- InGaSb2 (P3m1), -1% biaxial strain in the (0001) plane: PET-OMat-S+D3(BJ) (machine-learned potential) cell volume per atom 31.5 Å³ per atom
- Fe5Mo3 (#229), +1.2% (111) biaxial strain: DFT (PBE) D(E) averaged from about 0.2 eV below to about 0.2 eV above EF 1.097 states/eV per atom, spin polarisation near the Fermi level 44.69 %, largest local spin magnetic moment μ_spin 2.503 Bohr magnetons, total energy per atom referenced to zero strain 4.020 meV/atom, mean in-plane stress (negative in compression) 4.140 GPa
- InIO3 (#173): DFT (PBE) (remark: doubtful) cell volume per atom 16.4 Å³ per atom
- BaLaBiCl8 (#5): LAK calculated band-gap energy 3.92 eV
- InGaAlP3 (P3m1), started as P3m1 (form 1): GFN1-xTB (tight binding) cell volume per atom 23.1 Å³ per atom
- molybdenum(IV) sulfide, 2D sheet, uniaxial ε = -2% along the shortest lattice translation: DFT (PBE) calculated minimum vertical band gap 1.772 eV
- TaWCN (#25): SevenNet-l3i5 (machine-learned potential) formation energy from the elements -0.51 eV per atom
- Na2H2OTe (Pm): DFT-LDA mean distance between the Te site and its first-shell neighbors 1.698 Å
- ordered Si0.5Ge0.5 (#187), -2% axial strain in the [11-20] direction: Tersoff (force field) softest optical mode frequency at q = 0 (negative if unstable) 125.9 cm⁻¹
- CaGaN (#129), +0.8% (001) biaxial strain: DFT (PBEsol) strain along the (001) plane normal -0.291 %
- SnGe2O6 (C222): DFT (PBE) (remark: doubtful: it includes the strain energy of another functional's geometry) formation energy from the elements -1.41 eV per atom
- rutile-type ZrO2 (P42/mnm): DFT (PBEsol) formation energy from the elements -3.49 eV per atom; vs experiment: ZrO2 (phase not stated): formation enthalpy -1100 kJ/mol, or -3.8 eV/atom (298 K)